Mg on Si's site next to interstitial Cu in alpha-quartz SiO2 (P3221) (charge -1, atom: Cu with 4 O at 1.98 to 2.53 Å, part of the defect) was studied in PBEsol ΔSCF on r²SCAN geometries (remark: such values missed their lab check, which had only other elements), where its Cu 2p core-level shift with respect to the copper interstitial in the +1 charge state equals -2.64 eV.

An O vacancy (charge 0; 0.7 Å into the amorphous In3GaZn2O8 from the interface; nearest its centre are In at 1.6 Å, In at 2.2 Å and In at 2.4 Å) in a stack of amorphous HfO2 on amorphous In3GaZn2O8 was studied in PBEsol on HSE06 geometries (remark: atoms' shifts narrowly missed their lab check; one small model of the interface), where its defect-induced In 3d core-level binding-energy shift without final-state effects, for an individual atom 1.6 Å from the defect centre equals -0.12 eV, its defect-induced In 3d core-level binding-energy shift without final-state effects, for an individual atom 2.2 Å from the defect centre equals 0.27 eV, its defect-induced In 3d core-level binding-energy shift without final-state effects, for an individual atom 2.4 Å from the defect centre equals 0.31 eV, its defect-induced O 1s core-level binding-energy shift without final-state effects, for an individual atom 2.4 Å from the defect centre equals 0.25 eV, its defect-induced Hf 4f core-level binding-energy shift without final-state effects, for an individual atom 2.4 Å from the defect centre equals 0.04 eV and its defect-induced O 1s core-level binding-energy shift without final-state effects, for an individual atom 2.5 Å from the defect centre equals 0.29 eV.

structurally amorphous Ru48Ta12N40 (rapidly cooled from the liquid state) was studied in DFT-PBEsol (remark: some light atoms bonded to each other; a learned potential made the glass), where its DOS at the Fermi level equals 0.61 states/(eV atom).

The recoil ejection of O from the surface of fluorinated monoclinic HfO2(001), with 7.6 bridging F per nm² (kick 50° from the outward normal at a random open azimuth to the O atom, which has 2 O-Hf bonds to the surface and lies 0.21 Å below the highest atom, 1.06 nm² cell at 0 K) was studied in DFT-r2SCAN (remark: not checked against measurements), where its energy to remove a neutral O atom to infinity without relaxation equals 9.79 eV.

the reactant-side complex (gas-phase ligand exchange, WH2(O)F2 + BH3 → WH3(O)F + BH2F) (total electron spin 0) was studied in PW6B95-D3(BJ)//ωB97X-D3(BJ) (remark: not checked against measurements), where its enthalpy change from the free reactants at 298 K equals -101.4 kJ mol⁻¹.

Within PBEsol on r²SCAN geometries, one Mg atom inserted into an a-C:H network containing 36% hydrogen (charge state 0, averaged over cells) (remark: not checked against measurements; the glass is a bond-switching model; a lower path may be missing; the glass settles at the lowest site, which raises the barrier) is found to have an E_m (10 Å, from lowest-energy site) of 2.00 eV.

A Rh dopant on a Zn site (Rh_{Zn}) in MgZn3Se4 (P-43m) (ordered alloy, chemical potentials referenced to the elemental phases) was studied in rev-vdW-DF2 with HSE06 band edges (remark: not checked against measurements), where its formation energy for E_F in the middle of the band gap equals 2.82 eV and its stable charge state q at midgap E_F equals 0.00 e.

Within rev-vdW-DF2 on r²SCAN+rVV10 geometries, one Ne atom in amorphous GeSe2 (remark: not checked against measurements; a learned potential made the glass; in some cells the top is approximate, as no saddle converged) is found to have a median percolation barrier for permeation through 5 glass cells, each measured from the free gas of 0.41 eV and a median migration energy E_m of 5 model cells (deepest site to the peak of the lowest-barrier path across the glass) of 0.49 eV.